DFT results

Crystal  Symmetry  Case  Method  Computed band gap [eV]
Sr2Pd4As3Pb  P-4m2  -2.25% equibiaxial strain in (110), other strain components zero  MS-B86bl  0.0